Simulation summary

* β-ZrF4(100) with one added ZrF4 unit, added Zr atom (originally bonded to 6 F) carrying 2 H (the surface has 2 F fewer), 1.54 nm² cell: r²SCAN+rVV10 Bader charge q of the zirconium atom 2.68 e, total Bader charge on the ligands -0.95 e, Zr atom outward displacement -0.90 angstrom, minimum bond length of the Zr atom to the surface 2.11 angstrom, number of bonds anchoring the zirconium atom to the surface that remain 5